Calculated properties

CsMnOsO6 in P-31m, #162 was studied in LDA, where its magnetic moment equals 0.18 μB per atom.

RuPt in Pmma, #51 was studied in optB88-vdW, where its N(E) within ~0.4 eV of EF equals 1.483 states/eV per atom.

Within PBEsol, CsRbRuCl4Br2 in I-4m2, #119 is found to have a polycrystalline transverse sound velocity of 1.285 km s⁻¹ and an elastic Debye temperature θD of 138.8 K.

SrMoS3 in Pm-3m (at 4.5 GPa) was studied in r2SCAN+SOC, where its N(E) within ~0.2 eV of EF equals 0.469 states/eV per atom.